DFT results

We ran DFT-r2SCAN on trigonal Te [#152] and found that its hole Fröhlich mass is 0.14 m_e and its electron Fröhlich mass is 0.063 m_e.

When tetragonal GaRh₂Ta₂Sb [#122] is calculated with HSE06+SOC, the σ/τ (undoped, 600 K) is 2.7e-05 ×10¹⁸ per Ω m s and the σ/τ (undoped, 900 K) is 0.0038 ×10¹⁸ per Ω m s.

When orthorhombic MnSr₂As₂ [#72] (for T = 600 K) is calculated with r²SCAN+rVV10, the 50% thermal conductivity accumulation frequency at 100 nm grain size is 53 cm⁻¹ and the 90% thermal conductivity accumulation frequency at 100 nm grain size is 124 cm⁻¹.

We ran HSE06+SOC on Ag3Sc3TiS8 [R-3m] and found that its Seebeck coefficient S of the undoped material at 900 K is 593 uV/K.

When ZnTe is calculated with r²SCAN+SOC, the intrinsic carrier density at 900 K is 8.6e+14 cm^-3.

When Pm2O3 [Ia-3] is calculated with DFT-r2SCAN, the strongest infrared line wavenumber is 259 cm⁻¹, the integrated intensity of the strongest infrared absorption band is 1787 km/mol, the total intensity of the IR-active modes is 4253 km/mol and the frequency of the highest polar LO mode is 575 cm⁻¹.

We ran DFT-r2SCAN on CuVO3F [P-1] (at 300 K) and found that its 50% thermal conductivity accumulation frequency at 100 nm grain size is 109 cm⁻¹ and its 90% thermal conductivity accumulation frequency at 100 nm grain size is 369 cm⁻¹.

We ran r²SCAN+U on cubic Sc₂MnO₄ [#227] and found that its magnetic moment per atom is 0.0 μ_B/atom.

We ran r²SCAN+rVV10 on monoclinic VO₃ [#12] and found that its V-projected ⟨ω_ph⟩ is 363 cm⁻¹ and its O-projected ⟨ω_ph⟩ is 430 cm⁻¹.

When holes in BaCaZnP2 [Cmc21] is calculated with HSE06+SOC, the thermopower S with 1e+18 carriers/cm³ at 300 K is 478 uV/K, the thermopower S with 1e+19 carriers/cm³ at 300 K is 289 uV/K, the thermopower S with 1e+20 carriers/cm³ at 300 K is 141 uV/K and the thermopower S with 1e+21 carriers/cm³ at 300 K is 36 uV/K.

When rhombohedral LaMo₃B₄O₁₂ [#155] is calculated with r²SCAN+U and HSE06, the largest thickness-shear coupling k² is 9.4 %, the highest e_31,f under substrate clamping is 1.07 C/m2 and the maximum piezoelectric energy-harvesting figure of merit (FOM) is 11.2 GPa.

When triclinic C₂H₁₂F₆N₂O₆P₂U₂ [#2] is calculated with DFT-HSE06, the ε_∞ is 2.67, the index of refraction is 1.64, the n_max − n_min is 0.077, the sub-bandgap reflectance is 0.058 and the electronic polarizability is 26.8 Å³ per formula unit.